cubic GaCo$_2$Ge (#225), (001) in-plane biaxial strain of +4.5% / rev-vdW-DF2 / magnetic moment 0.26 μB per atom
MnSn (P213), on the lattice of MnGe / HISS / magnetic moment 1.83 μB per atom
tetragonal MoCs$_2$OI$_5$ (#107) / r²SCAN (remark: not the ground state) / magnetic moment 0.11 μB per atom
Rh2NiCu4 (I4/mmm) / HSE (remark: doubtful: the cell isn't fully relaxed) / magnetic moment 0.30 μB per atom
rhombohedral Ni$_3$W (#166) / GGA-PBEsol / magnetic moment 0.40 μB per atom
orthorhombic IrAgNiCo (#25), under uniaxial strain of -1% in the [010] direction / r2SCAN+SOC / magnetic moment 0.89 μB per atom
orthorhombic manganese(II) oxide (#36) / SCAN+rVV10 / magnetic moment 0.00 μB per atom
rhombohedral FeInB$_2$O$_6$ (#148) / r2SCAN+SOC (remark: not the ground state) / magnetic moment 0.50 μB per atom
hexagonal WTiS$_2$Te$_2$ (#187) / SCAN / magnetic moment 0.03 μB per atom
TiAu2 (I4/mmm), -2.4% biaxial strain in the (100) plane / LDA / magnetic moment 0.06 μB per atom
trigonal VMnInF$_6$ (#149) / r²SCAN / magnetic moment 0.78 μB per atom
Ti4WCu3 (P4/mmm) / OFR2 / magnetic moment 0.27 μB per atom
γ′-trinickel aluminide, (001) in-plane biaxial strain of +0.8% / GGA-PBEsol / magnetic moment 0.18 μB per atom; vs expt.: unstrained Ni3Al (Pm-3m): saturation moment per atom 0.0563 μB (magnetization measurement)
Cu3Au-type Ni$_3$Pt, (110) in-plane biaxial strain of +1% / HSE (remark: doubtful: the cells may be in different spin or electronic states, so their differences needn't come from the stated change) / magnetic moment 0.85 μB per atom; vs expt.: unstrained Ni3Pt (Cu3Au type, Pm-3m): saturation moment per atom 0.415 μB (0 K, ordered state)
cubic RhPtMnHf (#216) / r²SCAN / magnetic moment 1.26 μB per atom
Ba2 Fe1 Lu1 O6 (Fm-3m) / AM05 (remark: not the ground state) / magnetic moment 0.30 μB per atom
tetragonal Ni$_2$PtFeN (#123) / rev-vdW-DF2+SOC (remark: not the ground state) / magnetic moment 0.00 μB per atom
tetragonal PdNiCo$_4$Y$_6$ (#139), under uniaxial strain of -1.2% in the [100] direction / HSE / magnetic moment 0.19 μB per atom
monoclinic V$_3$Ba$_2$O$_9$ (#4), under uniaxial strain of +2.25% in the [001] direction / r2SCAN+D3(BJ)-ATM / magnetic moment 0.07 μB per atom
tetragonal CoZn$_2$MnSe$_4$ (#111), under uniaxial strain of +0.75% in the [001] direction / SCAN / magnetic moment 1.00 μB per atom
tetragonal Cr$_3$Sr$_2$As$_2$O$_2$ (#119) / r²SCAN / magnetic moment 0.36 μB per atom
cubic PtErP (#216) / LDA / magnetic moment 0.96 μB per atom
tetragonal NiCo$_2$Ti (#123) / HSE (remark: doubtful) / magnetic moment 0.45 μB per atom
orthorhombic iron monoboride (#62), cell parameters taken from VB / r²SCAN / magnetic moment 1.16 μB per atom; vs expt.: unstrained FeB (Pnma): saturation moment per atom 0.56 μB (extrapolated to 0 K)